With r2SCAN+rVV10, we obtain for a parallel bilayer of PtSe2 on SnS2 midway between AbC AbC and AbC BcA stacking (stacking listed bottom to top, anions in uppercase, layers strained to a common in-plane lattice constant) (remark: not checked against measurements) an interlayer sliding energy measured from the AbC AbC registry of 15.26 meV per unit cell, a vdW gap d<sub>vdW</sub> (atomic plane to atomic plane) of 3.184 Å and an electrostatic potential of the top vacuum region relative to the bottom one of -34.6 mV.

With HSE06-D3(BJ) on r2SCAN+rVV10 geometries, we obtain for a parallel-stacked HfS<sub>2</sub> (top)/ZrS<sub>2</sub> (bottom) bilayer in the AbC BcA configuration (stacking listed bottom to top, anions in uppercase, layers strained to a common in-plane lattice constant) (remark: not checked against measurements; sensitive to the layer spacing, which this method didn't relax) an interlayer sliding energy measured from the AbC AbC registry of 32.19 meV per unit cell.